Simulation summary

bare Ru(0001) surface, bis(2,4-dimethylpentadienyl)ruthenium adsorbed on a full inhibitor layer of acetylacetone (enol) (bound by Hacac → C5H7O2* + ½ H2; 2.5 per nm²), A = 1.57 nm² per cell; optB88-vdW//r2SCAN+rVV10 (remark: not checked against measurements); molecular adsorption energy, E(surface + molecule) − E(surface) − E(molecule) -1.01 eV